First-principles data

Calculations on a nanosheet of HfSn2S3Se3 with r²SCAN+rVV10 (remark: doubtful) yield an ionization energy of 6.32 eV.
Calculations on the (100) facet of Zn2GaPN4 (I-4) (6.7 Å film) with DFT-LDA (remark: doubtful: the cell's symmetry or starting geometry may have kept it from a lower structure) yield an ionization energy of 6.36 eV.
Calculations on the (100) facet of MgAc2O4 (I4/mmm) (9.8 Å film) with r²SCAN+D4 yield an ionization energy of 3.80 eV.
With r²SCAN+D3(BJ)-ATM, we obtain for the (100) surface of ScCuOS (P4/nmm) (3.6 Å film) an ionization energy of 4.60 eV.